Relaxed structures from a DFT study of the etch step (*N)2(*NH)SiF + HCl(g) + NH3(g) → (*N)2SiClF···*NH2 + NH3(g) (HCl adding across the Si-N back bond (to *NH), with NH3 as the proton's relay) on β-Si3N4(0001) with 6.0 NH2 and 6.0 NH per nm²

They can include metastable forms, forms that only their symmetry keeps from distorting, and reference structures, such as a clean host or a free molecule. Many lattices were held, and may come from another functional. Learned potentials proposed many of the starting structures, and made any amorphous part.

A slab (1 Cl, 1 F, 47 H, 69 N and 45 Si atoms), relaxed in r2SCAN+rVV10 with the first 60 atoms held:
163
Lattice="13.1581 0 0 -6.5791 11.3953 0 0 0 25" pbc="T T F"
H 10.907 0.976 6
H 6.859 1.361 6
H 1.971 1.461 6
H 4.328 4.775 6
H 0.28 5.159 6
H 8.55 5.26 6
H -2.251 8.573 6
H 6.859 8.958 6
H 1.971 9.058 6
H 4.546 1.866 6.36
H -0.657 2.727 6.36
H 9.269 3.005 6.359
H -2.033 5.664 6.36
H 5.922 6.525 6.36
H 2.689 6.803 6.359
H 4.546 9.463 6.36
H -0.657 10.323 6.36
H -3.89 10.602 6.359
N 8.772 0 7.197
Si 10.487 0.212 7.197
Si 7.731 1.379 7.197
Si 1.52 2.207 7.197
N -0.203 2.392 7.197
N 4.609 2.426 7.197
N 8.752 2.779 7.197
N 2.193 3.798 7.197
Si 3.908 4.011 7.197
Si 1.152 5.177 7.197
Si 8.099 6.006 7.197
N -1.97 6.225 7.197
N 6.376 6.191 7.197
N 2.173 6.577 7.197
N -4.386 7.597 7.197
Si -2.672 7.809 7.197
Si 7.731 8.975 7.197
Si 1.52 9.804 7.197
N -0.203 9.989 7.197
N 4.609 10.023 7.197
N -4.406 10.375 7.197
N 4.386 0 8.649
N 10.985 1.02 8.649
N 1.97 1.372 8.649
N 6.783 1.406 8.649
Si 5.059 1.591 8.649
Si -1.152 2.42 8.649
Si 9.251 3.586 8.649
N -2.193 3.799 8.649
N 4.406 4.818 8.649
N 0.203 5.205 8.649
N 8.549 5.171 8.649
Si -1.52 5.389 8.649
Si 5.427 6.218 8.649
Si 2.672 7.384 8.649
N 4.386 7.597 8.649
N -2.173 8.617 8.649
N 1.97 8.969 8.649
N 6.782 9.003 8.649
Si 5.059 9.188 8.649
Si -1.152 10.017 8.649
Si -3.908 11.183 8.649
N 8.777 0.001 10.121
Si 10.494 0.201 10.103
Si 7.744 1.39 10.1
Si 1.505 2.218 10.086
N -0.221 2.389 10.099
N 4.619 2.416 10.091
N 8.762 2.796 10.098
N 2.191 3.803 10.118
Si 3.914 4.003 10.109
Si 1.159 5.194 10.103
Si 8.082 6.001 10.106
N -1.96 6.206 10.099
N 6.358 6.189 10.102
N 2.176 6.596 10.099
N 8.772 7.594 10.135
Si -2.663 7.791 10.102
Si 7.741 8.982 10.089
Si 1.51 9.805 10.108
N -0.216 9.982 10.088
N 4.623 10.012 10.097
N -4.404 10.387 10.088
N 1.962 1.385 11.532
Si 5.087 1.579 11.539
Si 5.067 9.173 11.55
Si -1.168 10.002 11.539
Si -3.899 11.212 11.529
N 10.999 0.986 11.566
N 6.804 1.411 11.551
Si -1.16 2.395 11.567
Si 9.245 3.602 11.565
N 4.404 4.791 11.569
N 0.222 5.217 11.562
N 8.532 5.182 11.568
Si -1.498 5.378 11.561
Si 5.402 6.2 11.562
Si 2.659 7.412 11.561
N 4.38 7.596 11.623
N -2.172 8.593 11.558
N 1.948 8.985 11.569
N 6.798 9.015 11.552
N -2.189 11.394 11.611
N -2.188 3.789 11.659
N 4.56 2.427 12.911
N 8.748 2.721 12.943
N -2.021 6.241 12.942
N 6.416 6.257 12.935
N 2.181 6.533 12.943
N -0.188 10.021 12.923
N -4.378 10.335 12.906
Si 10.469 0.208 13.027
Si 7.725 1.35 13.022
Si 1.549 2.243 12.961
N -0.144 2.4 12.955
Si 1.159 5.174 13.027
Si 8.098 6.008 13.035
Si -2.665 7.819 13.026
Si 7.788 8.967 12.951
N 4.576 10.029 12.951
N 2.2 3.807 13.15
Si 3.916 3.997 13.056
Si 1.498 9.803 13.054
N -4.383 7.599 13.2
N 2.194 11.38 13.156
H 9.503 2.669 13.629
H -0.463 3.107 13.623
H -2.436 5.61 13.629
H -3.677 10.371 13.641
H -0.543 10.668 13.626
H 4.404 1.825 13.711
H 2.776 6.743 13.744
H 4.301 9.377 13.691
H 5.916 6.582 13.765
H 6.213 10.061 14.248
F 2.017 1.398 14.253
N 10.91 1.098 14.434
N 6.738 1.274 14.436
N 0.166 5.078 14.433
N 8.642 5.18 14.445
H 8.369 4.211 14.544
N -2.208 8.683 14.463
H -1.218 8.886 14.548
N 6.852 9.286 14.467
H 11.88 1.346 14.569
N 4.483 4.574 14.553
H 5.49 4.657 14.618
H -0.509 5.812 14.594
H 1.326 8.106 14.621
N 1.736 9.03 14.556
H 6.197 2.081 14.715
H 6.217 8.553 14.869
H 4.094 5.394 15.007
H 2.643 8.98 15.011
H 7.191 0.846 15.234
H 7.531 9.622 15.205
H 10.479 0.782 15.294
H 0.661 4.833 15.281
H 8.51 5.688 15.311
H -2.525 8.183 15.289
Cl 4.536 7.655 15.528
H 2.155 0.046 15.896
H -3.448 10.136 15.875
N -4.354 10.473 16.197
H -4.344 10.464 17.211

A slab (1 Cl, 1 F, 47 H, 69 N and 45 Si atoms), relaxed in r2SCAN+rVV10 with the first 60 atoms held:
163
Lattice="13.1581 0 0 -6.5791 11.3953 0 0 0 25" pbc="T T F"
H 10.907 0.976 6
H 6.859 1.361 6
H 1.971 1.461 6
H 4.328 4.775 6
H 0.28 5.159 6
H 8.55 5.26 6
H -2.251 8.573 6
H 6.859 8.958 6
H 1.971 9.058 6
H 4.546 1.866 6.36
H -0.657 2.727 6.36
H 9.269 3.005 6.359
H -2.033 5.664 6.36
H 5.922 6.525 6.36
H 2.689 6.803 6.359
H 4.546 9.463 6.36
H -0.657 10.323 6.36
H -3.89 10.602 6.359
N 8.772 0 7.197
Si 10.487 0.212 7.197
Si 7.731 1.379 7.197
Si 1.52 2.207 7.197
N -0.203 2.392 7.197
N 4.609 2.426 7.197
N 8.752 2.779 7.197
N 2.193 3.798 7.197
Si 3.908 4.011 7.197
Si 1.152 5.177 7.197
Si 8.099 6.006 7.197
N -1.97 6.225 7.197
N 6.376 6.191 7.197
N 2.173 6.577 7.197
N -4.386 7.597 7.197
Si -2.672 7.809 7.197
Si 7.731 8.975 7.197
Si 1.52 9.804 7.197
N -0.203 9.989 7.197
N 4.609 10.023 7.197
N -4.406 10.375 7.197
N 4.386 0 8.649
N 10.985 1.02 8.649
N 1.97 1.372 8.649
N 6.783 1.406 8.649
Si 5.059 1.591 8.649
Si -1.152 2.42 8.649
Si 9.251 3.586 8.649
N -2.193 3.799 8.649
N 4.406 4.818 8.649
N 0.203 5.205 8.649
N 8.549 5.171 8.649
Si -1.52 5.389 8.649
Si 5.427 6.218 8.649
Si 2.672 7.384 8.649
N 4.386 7.597 8.649
N -2.173 8.617 8.649
N 1.97 8.969 8.649
N 6.782 9.003 8.649
Si 5.059 9.188 8.649
Si -1.152 10.017 8.649
Si -3.908 11.183 8.649
N 8.777 0.003 10.12
Si 10.495 0.203 10.103
Si 7.745 1.392 10.1
Si 1.507 2.221 10.086
N -0.22 2.392 10.098
N 4.62 2.417 10.091
N 8.764 2.798 10.099
N 2.192 3.805 10.118
Si 3.915 4.004 10.109
Si 1.159 5.195 10.104
Si 8.082 6.002 10.103
N -1.958 6.209 10.1
N 6.357 6.187 10.102
N 2.177 6.597 10.1
N 8.771 7.592 10.12
Si -2.666 7.792 10.099
Si 7.739 8.976 10.085
Si 1.511 9.807 10.107
N -0.216 9.981 10.087
N 4.622 10.013 10.096
N -4.402 10.383 10.098
N 1.971 1.393 11.533
Si 5.09 1.581 11.54
N -2.189 8.605 11.549
N 6.79 8.99 11.538
Si 5.065 9.175 11.549
Si -1.169 10.001 11.538
Si -3.897 11.215 11.534
N 4.391 0.001 11.613
N 11 0.994 11.563
N 6.806 1.413 11.551
Si -1.16 2.403 11.566
Si 9.246 3.608 11.566
N 4.401 4.794 11.571
N 0.225 5.219 11.564
N 8.539 5.188 11.562
Si -1.495 5.389 11.566
Si 5.404 6.199 11.564
Si 2.66 7.413 11.562
N 4.381 7.595 11.631
N 1.957 8.989 11.566
N -2.187 3.799 11.666
N 4.565 2.43 12.912
N 8.739 2.733 12.945
N 6.421 6.238 12.939
N -1.998 6.264 12.949
N 2.177 6.539 12.946
Si 7.766 8.97 12.943
N -0.175 10.025 12.91
N -4.422 10.358 12.92
Si 10.479 0.215 13.027
Si 7.729 1.353 13.021
Si 1.55 2.253 12.957
N -0.142 2.405 12.954
Si 1.158 5.179 13.031
Si 8.108 6.016 13.026
Si -2.669 7.828 13.03
Si 1.508 9.81 13.048
N 4.595 10.042 12.95
Si 3.918 3.998 13.057
N 2.201 3.812 13.155
N -4.39 7.614 13.161
N 2.204 11.388 13.156
H 9.494 2.687 13.632
H -0.461 3.112 13.621
H -2.406 5.633 13.64
H -0.539 10.638 13.636
H 4.428 1.833 13.719
H 2.778 6.744 13.744
H 4.332 9.4 13.701
H 5.92 6.542 13.775
H -4.239 10.85 13.785
F 2.014 1.386 14.243
N 10.912 1.116 14.43
N 6.743 1.273 14.439
N 0.17 5.075 14.44
N 8.686 5.209 14.429
N -2.165 8.556 14.517
N 6.859 9.219 14.489
H 6.402 10.133 14.466
H 11.876 1.374 14.583
H 8.4 4.255 14.6
N 4.48 4.57 14.558
H 5.487 4.65 14.632
H -0.501 5.807 14.621
H 1.361 8.107 14.618
H -1.155 8.635 14.592
N 1.745 9.042 14.553
H -2.528 9.495 14.649
H 6.218 2.086 14.729
H 6.083 8.548 14.751
H 4.085 5.386 15.015
H 2.648 9.017 15.017
H 7.195 0.832 15.23
H 10.443 0.854 15.286
H 0.668 4.809 15.28
H 8.736 5.755 15.278
H 7.546 9.162 15.298
Cl 4.526 7.644 15.536
H -3.648 8.316 16.129
N -4.476 8.698 16.594
H 8.219 7.95 17.1
H -4.151 9.361 17.29

A slab (1 Cl, 1 F, 47 H, 69 N and 45 Si atoms), relaxed in r2SCAN+rVV10 with the first 60 atoms held:
163
Lattice="13.1581 0 0 -6.5791 11.3953 0 0 0 25" pbc="T T F"
H 10.907 0.976 6
H 6.859 1.361 6
H 1.971 1.461 6
H 4.328 4.775 6
H 0.28 5.159 6
H 8.55 5.26 6
H -2.251 8.573 6
H 6.859 8.958 6
H 1.971 9.058 6
H 4.546 1.866 6.36
H -0.657 2.727 6.36
H 9.269 3.005 6.359
H -2.033 5.664 6.36
H 5.922 6.525 6.36
H 2.689 6.803 6.359
H 4.546 9.463 6.36
H -0.657 10.323 6.36
H -3.89 10.602 6.359
N 8.772 0 7.197
Si 10.487 0.212 7.197
Si 7.731 1.379 7.197
Si 1.52 2.207 7.197
N -0.203 2.392 7.197
N 4.609 2.426 7.197
N 8.752 2.779 7.197
N 2.193 3.798 7.197
Si 3.908 4.011 7.197
Si 1.152 5.177 7.197
Si 8.099 6.006 7.197
N -1.97 6.225 7.197
N 6.376 6.191 7.197
N 2.173 6.577 7.197
N -4.386 7.597 7.197
Si -2.672 7.809 7.197
Si 7.731 8.975 7.197
Si 1.52 9.804 7.197
N -0.203 9.989 7.197
N 4.609 10.023 7.197
N -4.406 10.375 7.197
N 4.386 0 8.649
N 10.985 1.02 8.649
N 1.97 1.372 8.649
N 6.783 1.406 8.649
Si 5.059 1.591 8.649
Si -1.152 2.42 8.649
Si 9.251 3.586 8.649
N -2.193 3.799 8.649
N 4.406 4.818 8.649
N 0.203 5.205 8.649
N 8.549 5.171 8.649
Si -1.52 5.389 8.649
Si 5.427 6.218 8.649
Si 2.672 7.384 8.649
N 4.386 7.597 8.649
N -2.173 8.617 8.649
N 1.97 8.969 8.649
N 6.782 9.003 8.649
Si 5.059 9.188 8.649
Si -1.152 10.017 8.649
Si -3.908 11.183 8.649
N 8.772 0 10.119
Si 10.493 0.2 10.108
Si 7.741 1.39 10.103
Si 1.506 2.211 10.091
N -0.219 2.392 10.105
N 4.618 2.41 10.1
N 8.76 2.795 10.1
N 2.193 3.802 10.123
Si 3.917 3.995 10.1
Si 1.163 5.19 10.084
Si 8.09 6.007 10.108
N -1.958 6.213 10.096
N 6.362 6.18 10.09
N 2.177 6.592 10.094
N -4.381 7.597 10.116
Si -2.665 7.801 10.104
Si 7.742 8.983 10.1
Si 1.503 9.809 10.1
N -0.222 9.99 10.097
N 4.621 10.011 10.09
N -4.4 10.393 10.098
N 1.975 1.396 11.545
N 0.213 5.213 11.543
Si 5.413 6.203 11.544
Si 2.675 7.42 11.541
N 6.803 8.995 11.546
Si 5.089 9.176 11.543
N 10.983 0.993 11.569
N 6.802 1.416 11.559
Si 5.084 1.578 11.557
Si -1.177 2.394 11.565
Si 9.241 3.613 11.562
N -2.192 3.796 11.643
N 4.401 4.796 11.556
N 8.539 5.19 11.566
Si -1.518 5.382 11.553
N 4.387 7.592 11.622
N -2.165 8.593 11.561
N 1.946 8.976 11.552
Si -1.161 9.998 11.565
Si -3.916 11.194 11.564
N -2.194 11.392 11.659
N -0.153 2.419 12.949
N 4.569 2.453 12.941
N 8.754 2.734 12.94
Si 1.202 5.168 12.929
N 6.397 6.206 12.925
N 2.19 6.54 12.933
N -0.151 10 12.945
N 4.581 10.028 12.916
N -4.456 10.348 12.938
Si 7.741 1.366 13.023
Si 1.526 2.231 12.971
Si 3.918 4.026 13.028
Si 8.087 6.013 13.049
N -1.986 6.25 12.951
Si -2.684 7.823 13.03
Si 7.719 8.954 13.025
Si 1.548 9.811 13.024
N 8.776 0.003 13.148
Si 10.491 0.191 13.05
N 2.196 3.801 13.166
N -4.381 7.593 13.15
H 2.965 6.469 13.595
H 6.052 6.867 13.623
H 4.241 9.399 13.639
H -0.5 10.66 13.641
H 4.343 1.829 13.707
H 9.339 2.943 13.747
H -2.27 5.614 13.697
H -3.818 10.445 13.724
H -0.651 2.707 13.791
F 1.989 1.441 14.296
N 6.757 1.305 14.446
N 4.305 4.92 14.444
N -2.242 8.696 14.445
N 6.73 8.838 14.43
N 2.126 9.014 14.431
N 0.271 5.357 14.48
N 11.039 0.771 14.557
H 7.939 4.317 14.629
H 5.267 5.164 14.638
N 8.342 5.242 14.551
H -0.075 6.314 14.561
H -1.274 8.934 14.604
H 12.043 0.749 14.682
H 6.193 2.118 14.657
H -0.576 4.752 14.664
H 1.89 8.061 14.653
H 6.118 9.603 14.675
H 10.694 1.623 14.988
H 9.242 5.219 15.019
H 7.193 8.452 15.242
H 2.306 9.585 15.244
H 7.27 1.011 15.269
H 3.797 4.661 15.28
H 0.889 5.098 15.285
H -2.715 8.421 15.294
Cl -2.044 3.834 15.611
H 1.73 2.962 16.131
N 1.322 3.772 16.593
H 0.331 3.557 16.719
H 1.734 3.826 17.518
